Mo3Co3As2P (P-62m)
functional: PBE
average volume per atom: 13 A^3/atom